DFT results

transition-state theory on r2SCAN+rVV10 gives the etch step (*O)3SiF + Cl(g) → (*O)2SiClF + *O• (Cl• breaking the Si-O back bond, from the Si side) on α-cristobalite SiO2(101) with 4.9 F per nm² (1.63 nm² cell) (remark: this method missed its lab check on barriers; a lower path may exist; semilocal DFT tends to lower or remove radicals' barriers; without the halogen atom's spin-orbit coupling) a log10 of the rate of crossing the barrier in s⁻¹ (from the gas at 1 Torr, per free site, 25 °C) of -15.0, a log10 of the rate of crossing the barrier in s⁻¹ (from the gas at 1 Torr, per free site, 250 °C) of -6.7 and a log10 of the rate of crossing the barrier in s⁻¹ (from the gas at 1 Torr, per free site, 600 °C) of -2.1. transition-state theory on RPBE//r2SCAN+rVV10 gives the reaction Si3H8(g) → Si2H5* + SiH3* (dissociative adsorption) at the two atoms of the upper terrace's last dimer (bare Si and bare Si) on Si(001)-(2×1):H surface with SB steps of the rebonded type, bare only at the reaction site (periodic surface cell, 4.73 nm²) (remark: r2SCAN+rVV10 missed its lab check on barriers) a log10 of the rate of crossing the barrier in s⁻¹ (from the gas at 1 Torr, per free site, 400 °C) of -4.5, a log10 of the rate of crossing the barrier in s⁻¹ (from the gas at 1 Torr, per free site, 600 °C) of -3.3, a log10 of the rate of crossing the barrier in s⁻¹ (from the gas at 1 Torr, per free site, 800 °C) of -2.5 and a log10 of the rate of crossing the barrier in s⁻¹ (from the gas at 1 Torr, per free site, 1000 °C) of -1.9. transition-state theory on rev-vdW-DF2//r2SCAN+rVV10 predicts that the reaction Si2H6(g) → Si2H5* + H* (dissociative adsorption; Si2H5 goes to the Ge atom and H to the Si atom) at the two atoms of one dimer (bare Si and bare Ge) on bare Si(001)-2×1 surface (periodic surface cell, 2.36 nm²) (remark: r2SCAN+rVV10 missed its lab check on barriers) has a log10 of the rate of crossing the barrier in s⁻¹ (from the gas at 1 Torr, per free site, 400 °C) of 2.4, a log10 of the rate of crossing the barrier in s⁻¹ (from the gas at 1 Torr, per free site, 600 °C) of 2.1, a log10 of the rate of crossing the barrier in s⁻¹ (from the gas at 1 Torr, per free site, 800 °C) of 2.0, a log10 of the rate of crossing the barrier in s⁻¹ (from the gas at 1 Torr, per free site, 1000 °C) of 2.0, a log10 of the rate constant of crossing the barrier in s⁻¹ (from the adsorbed state, 400 °C) of 8.8 and a log10 of the rate constant of crossing the barrier in s⁻¹ (from the adsorbed state, 600 °C) of 9.4.